Task: estimate the r2SCAN result for BaCa3Sr4Cd8 [R3m] (remark: doubtful: the cell and its end members may not have kept one structure).
Answer: energy of mixing from BaSrCd2 and CaSrCd2 in the R3m structure -2.802 meV/atom

Q: What does PET-OMat-S (machine-learned potential) give for BaCaSr2Cd4 [Pm] (remark: doubtful: it relaxed to a cell whose proportions differ from the given one's by over 8%)?
A: The energy of mixing from BaSrCd2 and CaSrCd2 in the R3m structure is 2.275 meV/atom.